First-principles data

RPBE predicts that an isolated Ni adatom at the A-type step (square microfacet) of Au(111) has an E_step − E_terrace (adatom at the lower step edge) of -0.706 eV.
RPBE gives a single Ag adatom at a close-packed step on the Nb(110) surface (remark: the slab's magnetism may be an artefact) an E_step − E_terrace (adatom at the lower step edge) of -0.238 eV.
RPBE gives a single Cu adatom at a B step (with a triangular microfacet) of Zr(0001) (remark: the program warned about an electronic state; the slab's magnetism may be an artefact) an E_step − E_terrace (adatom at the lower step edge) of -0.348 eV.
r²SCAN+rVV10 predicts that a single Pd atom adsorbed at the B step edge (triangular microfacet) of Ir(111) (remark: the program warned about an electronic state) has an E_step − E_terrace (adatom at the lower step edge) of -0.732 eV.
PBEsol gives a single Sn atom adsorbed at the B step edge (triangular microfacet) of Hf(0001) an E_step − E_terrace (adatom at the lower step edge) of -0.714 eV.
r²SCAN+rVV10 gives a single Zr adatom at a B step (with a triangular microfacet) of Cu(111) (remark: the adatom is metastable, as it's lower once it enters or rearranges the surface) an E_step − E_terrace (adatom at the lower step edge) of -1.119 eV.
PBEsol predicts that a single Zn atom adsorbed at the B step edge (triangular microfacet) of Rh(111) has an E_step − E_terrace (adatom at the lower step edge) of -0.715 eV.
PBEsol gives a single Ni atom adsorbed at the B step edge (triangular microfacet) of Ru(0001) an E_step − E_terrace (adatom at the lower step edge) of -0.610 eV.